At the r2SCAN level, cleavage along a (001) plane doped with Fe at Mo sites in molybdenum silicide (MoSi2) in I4/mmm (C11b-type structure, Fe coverage 2.44 nm⁻² (1 per 4 in-plane primitive cells), neutral supercell, cut across a 1.33 Å interplanar gap, both faces Si-terminated) shows a decohesion stress at 2.2 Å opening without atomic relaxation of 4.87 GPa.